Within RPBE, model 2 of the a-HfO2/a-SiO2 interface with a nearby oxygen vacancy (5.3 Å into the amorphous SiO2 from interface 1, total charge 0, reaction: Si-Si + HF → Si-F + H-Si) (remark: one path at one site in one model; not checked against measurements) is found to have an energy change from the isolated neutral site and gaseous HF to the initial state of 0.13 eV, a transition-state energy relative to the isolated neutral site and gas-phase HF of 1.33 eV and a FS energy referenced to the separated reactants, neutral site and gas-phase HF of -1.55 eV.